We ran HISS on the H_i–V_Ga pair in β-gallium(III) oxide (4-coordinate Ga site, mean Ga–O bond length 1.84 Å, spin-only moments 1 μB (charge -1) and 0 μB (charge -2), charge -2 in a higher-lying local minimum) and found that its ΔQ in the one-dimensional configuration coordinate diagram (-1/-2) is 2.52 amu^½ Å and its maximum atomic displacement between charge states -1 and -2 is 0.18 angstrom.
When an N atom (in C16H41HfN4; bonded to H, 2 C and Hf; donating an H bond to O) of reacted Hf(NEt2)4 (turned into C16H41HfN4 (with H from the slab, on O)) on hydroxylated (-111) face of monoclinic-phase ZrO2 bearing 4.5 bridging OH groups per square nanometer (surface coverage 0.56 nm⁻²) is calculated with r2SCAN ΔSCF on r2SCAN+rVV10 geometries (remark: its lab check passed, but had no case like this; other products may be lower), the N 1s core ionization energy (relative to the vacuum level of the surface with no adsorbate, calibrated using one experimental peak) is 404.02 eV.